Within DFT (PBEsol), ordered Hf$_{0.5}$Zr$_{0.5}$O$_{2}$ (I4$_{1}$/a, No. 88) (remark: doubtful) is found to have a hole mass (harmonic mean over directions) of 1.606 m_e.
The (11-20) surface of hexagonal-diamond Ge (P63/mmc) (4.0 Å film, hydrogen-capped) was studied in PBE+rVV10L, where its electron affinity equals 2.71 eV.
The (0001) surface plane of Na (P6$_{3}$/mmc, No. 194) (9.3 Å film) was studied in PBEsol+D3(BJ), where its density of states within about 0.2 eV of the Fermi level equals 0.474 states/eV per atom.
Within r2SCAN+rVV10, a neutral tellurium vacancy (site 2 of 2) in ordered WS$_{0.5}$Se$_{0.5}$Te (P3m1, No. 156) (24-atom cell) is found to have a mean outward shift of the defect site's first shell of neighbours of -0.129 Å and a largest shift of a host atom of 0.160 Å.
RuNi6Al7 (P4/mmm) was studied in DFT (PBE), where its formation energy equals -0.66 eV per atom.
Within DFT-LDA, a 2D sheet of NbSTe (R3m, No. 160) (3 layers) is found to have a density of states within about 0.2 eV of the Fermi level of 0.855 states/eV per atom.
The (001) surface of rock-salt ScN (Fm-3m) (8.9 Å film) was studied in PW91 (remark: doubtful: it includes the strain energy of another functional's geometry), where its surface energy equals 1.17 J/m².
The (10-10) surface of Cs5RbCl6 (P-3m1) (12.6 Å film) was studied in DFT (PBEsol), where its surface energy equals 0.28 J/m².
ordered Hf$_{0.5}$Ti$_{0.5}$Si (P2$_{1}$/m, No. 11) was studied in revPBE, where its density of states within about 0.4 eV of the Fermi level equals 0.367 states/eV per atom.
Within DFT (PBE), Cu$_{3}$InO$_{2}$ (P2, No. 3) (remark: doubtful) is found to have a lattice constant b of 4.356 Å.
Within SevenNet-l3i5 (machine-learned potential), oxygen at the nitrogen position in theta-TaN (1 in 18) is found to have a substitution energy of -0.94 eV.
Within SevenNet-l3i5 (machine-learned potential), a neutral phosphorus-on-boron antisite (site 2 of 2) in B$_{3}$AlP$_{4}$ (P-4m2, No. 115) (32-atom cell, from the pure elements) is found to have a formation energy of 0.94 eV.
Within r2SCAN meta-GGA, a 2D sheet of WSSe (P-3m1, No. 164) (3 layers) is found to have a hole mass (harmonic mean over directions) of 0.730 m_e.
Within DFT (PBE), the (10-10) surface plane of Sn$_{2}$CdAu (P-3m1, No. 164) (11.7 Å film) (remark: doubtful: it includes the strain energy of another functional's geometry) is found to have a surface energy of 0.54 J/m².
The (11-20) surface plane of Zn$_{2}$ScTe$_{3}$H (P-6m2, No. 187) (3.9 Å film) was studied in DFT (PBEsol), where its ionization potential equals 5.58 eV.
The (100) surface plane of ordered Ge$_{0.5}$Si$_{0.5}$O$_{2}$ (Cmmm, No. 65) (12.1 Å film) was studied in HSE06@PBE, where its theoretical band gap equals 4.74 eV.
Within HSE06 hybrid DFT, aluminum at the zinc position (site 3 of 3) in In$_{2}$Zn$_{3}$S$_{6}$ (P3m1, No. 156) (1 in 9) is found to have a theoretical gap between filled and empty levels of 0.000 eV.
Within DFT-LDA, Ba substituting for K in KMgP (Cmme) (under -4.5% of biaxial strain in the (110) plane (on the ordered crystal's own axes), 1 in 8) is found to have a theoretical widest gap near the Fermi level of 1.494 eV and a theoretical gap between filled and empty levels of 0.000 eV.
The (111) surface plane of vacancy-ordered double perovskite SnRb$_{2}$Br$_{6}$ (Fm-3m, No. 225) (12.3 Å film) was studied in DFT (PBEsol), where its ionization potential equals 6.32 eV.
ordered MgSn$_{0.5}$Si$_{0.5}$N$_{2}$ (I-4, No. 82) was studied in PW91, where its theoretical smallest direct gap equals 2.467 eV.
Within HSE06@PBE, the (11-20) surface plane of A-type Y$_{2}$O$_{3}$ (P-3m1, No. 164) (7.3 Å film) is found to have an electron affinity of 1.39 eV. Measurements on Y2O3 (Ia-3) find an electron affinity of 1.84 eV.
Within HSE06@PBE, the (11-20) surface plane of wurtzite ZnO (6.6 Å film) is found to have a theoretical band gap of 3.08 eV. When bulk ZnO (P63mc) is measured, the band gap is 3.2 eV (300 K).
Within HSE03, the (110) surface plane of ordered Rb$_{0.5}$K$_{0.5}$Br$_{0.5}$I$_{0.5}$ (P4/mmm, No. 123) (14.1 Å film) is found to have a theoretical smallest direct gap of 4.788 eV.
Within HSEsol, a neutral rubidium vacancy in MgRbBO$_{3}$ (P6$_{3}$/mmc, No. 194) (36-atom cell) is found to have a theoretical widest gap near the Fermi level of 5.368 eV, a theoretical gap between filled and empty levels of 0.031 eV, a net spin moment of the cell of 0.992 μB and a largest spin moment on one atom of 0.099 μB.
A neutral Sb vacancy (site 1 of 6) in Ga5AlSb6 (P3m1) (36-atom cell) was studied in PBE+D4, where its theoretical gap between filled and empty levels equals 0.000 eV.
Ag2CdTiO4 (P-3m1) was studied in DFT (PBEsol), where its density of states within about 0.4 eV of the Fermi level equals 0.708 states/eV per atom.
The (010) surface of monoclinic HfO2 (P21/c) (10.4 Å film) was studied in revPBE, where its ionization potential equals 3.33 eV.
A neutral Hf vacancy (site 1 of 2) in MgZnHf2O6 (R3) (40-atom cell, from the pure elements) was studied in SevenNet-0 (machine-learned potential), where its formation energy equals 15.79 eV.
CoMoSi (F-43m, No. 216) was studied in DFT (PBE), where its bulk modulus equals 205 GPa.
Oxygen at the nitrogen position (site 4 of 4) in GeSi$_{2}$N$_{4}$ (Cc, No. 9) (1 in 16) was studied in DFT (PBEsol), where its theoretical widest gap near the Fermi level equals 2.946 eV and its theoretical gap between filled and empty levels equals 0.000 eV.
Hf$_{3}$ScN (Cmcm, No. 63) was studied in DFT (PBE), where its volume equals 18.6 Å³ per atom.
The (0001) surface of 4H-Ag (P63/mmc) (4.7 Å film) was studied in SCC-DFTB (tight binding) (remark: doubtful: the k-mesh, or the interpolation on it, may be too coarse), where its density of states within about 0.2 eV of the Fermi level equals 0.350 states/eV per atom.